Simulation summary

Formula  Space group  Method  Remark  Energy per atom referenced to the Cc structure [meV per atom]
low quartz (silicon dioxide)  -  DFT-PBE  doubtful: it includes the strain energy of another functional's geometry  -13.43
SiGe  No. 194  DFT-r2SCAN  doubtful: it includes the strain energy of another functional's geometry  449.1